crystal & space group & functional & result \\
\hline
Fe₇Co & Im3̄m & DFT-r2SCAN & largest atom-resolved magnetic moment 2.82 μB; magnetic polarization J 2.55 T; unsigned degree of spin polarisation at EF 64 %; lowest energy among non-FM spin configurations, referenced to FM 181.1 meV per magnetic atom \\
Ba₃Ni₇C₂ & R3̄m & PBEsol+DMFT at 600 K with a fixed double counting, paramagnetic & computed paramagnetic-phase band gap from dynamical mean-field theory 0.0 eV; DFT+DMFT mass enhancement factor 1.21; coefficient of the T-linear electronic heat capacity per formula unit in DMFT 8.7 mJ/(mol K²); largest equal-time local moment along one axis in DMFT 0.98 μB; largest long-lived local moment along one axis in paramagnetic DMFT 0.05 μB \\
SrMg₂O₃ & Immm & DFT-r2SCAN & formation enthalpy -2.90 eV/atom \\
BaSn₃S₄ & Pm & r2SCAN+rVV10 & formation enthalpy -0.99 eV/atom \\